With r2SCAN, we obtain for Sc3IrAg2 [Cmmm] a λ at the reflectance dip of 470 nm and a reflectance at the local minimum of the reflection spectrum of 30 %.

With r²SCAN+U, we obtain for PuInCdBr6 [P-31c, #163] a Pu-site μ_spin magnitude (incl. SOC) of 4.66 μ_B and a net spin moment μ_S from a spin-orbit calculation of 4.86 μB per formula unit.

With r²SCAN+rVV10, we obtain for AgLiH2F8 [P-1, #2] a formation energy per atom of -1.51 eV atom⁻¹.

Calculations on C12H12Cl2N2Pt [C2/c, #15] with r²SCAN+rVV10 yield a formation energy per atom of -0.14 eV atom⁻¹.

Calculations on Pt3Hf3Sb4 [I-43d, #220] with r2SCAN yield a volume of 20.8 A^3/atom.

Calculations on Ag3IrMg4 [P4/mmm, #123] with r2SCAN yield an average Bader volume of Mg of 5.8 Å³, an average Bader volume of Ir of 28.7 Å³ and an average Bader volume of Ag of 28.2 Å³.

Calculations on Bi3PdSr [Pmn21, #31] with r²SCAN+rVV10 yield an unscreened intraband plasma energy of 3.66 eV, a smallest principal Drude plasma energy ħω_p of 3.54 eV, a lowest plasmon energy ħω_pl of 11.40 eV, a quasi-static Q_LSPR (−ε_1/ε_2) at 633 nm of 0.11, a solar absorptance at zero transmittance of 41 % and a daylight transmittance of a 10 nm film of 26 %.

With r2SCAN, we obtain for Zn4MgSc3 [I4/mmm, #139] a reflectance at a wavelength of 450 nm of 51 %, a reflectance at a wavelength of 550 nm of 47 %, a reflectance at a wavelength of 633 nm of 46 % and a reflectance at a wavelength of 650 nm of 46 %.